Within PBEsol+DMFT, L12 Ni$_{3}$In is found to have a largest long-lived d-shell local moment in the paramagnetic state of 0.202 μB and a largest instantaneous d-shell moment m$_{inst}$ of 1.000 μB.
Within PBEsol+DMFT, substitutional nitrogen on the oxygen site in cubic RuO$_{2}$ (ruthenium oxide) [Pa-3] (1 in 32) (remark: doubtful: the run may have ended in a false, metastable or unconverged electronic or spin state) is found to have a largest long-lived d-shell local moment in the paramagnetic state of 0.990 μB and a largest instantaneous d-shell moment m$_{inst}$ of 1.889 μB.
Within PBEsol+DMFT, substitutional lithium on the calcium site in monoclinic Ca$_{2}$FePbO$_{6}$ [P2$_{1}$/c] (1 in 8) (remark: not the ground state) is found to have a largest long-lived d-shell local moment in the paramagnetic state of 4.471 μB and a largest instantaneous d-shell moment m$_{inst}$ of 4.527 μB.
Substitutional iridium on the ruthenium site in FeSi-type ruthenium monosilicide [P2$_{1}$3] (25% Ir) was studied in PBEsol+DMFT, where its largest long-lived d-shell local moment in the paramagnetic state equals 0.129 μB and its largest instantaneous d-shell moment m$_{inst}$ equals 1.423 μB.
Within PBEsol+DMFT, monoclinic Fe$_{3}$Co$_{8}$Pd$_{2}$ [C2/m] is found to have a largest long-lived d-shell local moment in the paramagnetic state of 2.367 μB and a largest instantaneous d-shell moment m$_{inst}$ of 2.663 μB.
Ta2NbO6 [P42/mnm] was studied in PBEsol+DMFT, where its largest long-lived d-shell local moment in the paramagnetic state equals 0.386 μB and its largest instantaneous d-shell moment m$_{inst}$ equals 1.452 μB.
monoclinic MgNi$_{3}$ [C2/m] was studied in PBEsol+DMFT, where its largest long-lived d-shell local moment in the paramagnetic state equals 0.227 μB and its largest instantaneous d-shell moment m$_{inst}$ equals 0.991 μB.
Substitutional germanium on the gallium site in Heusler Co$_{2}$MnGa [Fm-3m] (1 in 8) was studied in PBEsol+DMFT, where its largest long-lived d-shell local moment in the paramagnetic state equals 3.351 μB and its largest instantaneous d-shell moment m$_{inst}$ equals 3.549 μB.
N substituting for O (next to 1 Ga) in Ca2MnGaO5 [Cm] (1 in 20) was studied in PBEsol+DMFT, where its largest long-lived d-shell local moment in the paramagnetic state equals 3.868 μB and its largest instantaneous d-shell moment m$_{inst}$ equals 3.957 μB.
orthorhombic BaSrLa$_{2}$Ni$_{2}$O$_{8}$ [Amm2] was studied in PBEsol+DMFT, where its largest long-lived d-shell local moment in the paramagnetic state equals 0.955 μB, its largest instantaneous d-shell moment m$_{inst}$ equals 1.468 μB and its quasiparticle mass enhancement 1/Z equals 3.364.
tetragonal CaCo$_{2}$Si$_{2}$N(100) [I4/mmm] (5.5 Å film) was studied in PBEsol+DMFT, where its largest long-lived d-shell local moment in the paramagnetic state equals 0.412 μB, its largest instantaneous d-shell moment m$_{inst}$ equals 1.378 μB and its quasiparticle mass enhancement 1/Z equals 1.601.
tetragonal ScZr$_{4}$Co$_{5}$ [P4/mmm] was studied in PBEsol+DMFT, where its largest long-lived d-shell local moment in the paramagnetic state equals 0.573 μB, its largest instantaneous d-shell moment m$_{inst}$ equals 1.521 μB and its quasiparticle mass enhancement 1/Z equals 1.834.
Substitutional gallium on the aluminum site in orthorhombic ZnCrAlS$_{4}$ [Imma] (1 in 4) was studied in PBEsol+DMFT, where its largest long-lived d-shell local moment in the paramagnetic state equals 3.130 μB and its largest instantaneous d-shell moment m$_{inst}$ equals 3.333 μB.
Within PBEsol+DMFT, KTiF2Cl2 [P4/mmm] is found to have a largest long-lived d-shell local moment in the paramagnetic state of 0.978 μB and a largest instantaneous d-shell moment m$_{inst}$ of 1.259 μB.
Within PBEsol+DMFT, a neutral Sr vacancy (next to 6 As, 3 Cu and 3 Fe) in Sr3Cu2Fe2As4 [P-3m1] (33-atom cell) is found to have a largest long-lived d-shell local moment in the paramagnetic state of 2.584 μB and a largest instantaneous d-shell moment m$_{inst}$ of 2.803 μB.
Within PBEsol+DMFT, substitutional silver on the gold site in tetragonal Fe$_{2}$RhAu [P4/mmm] (1 in 8) is found to have a largest long-lived d-shell local moment in the paramagnetic state of 2.679 μB and a largest instantaneous d-shell moment m$_{inst}$ of 2.865 μB.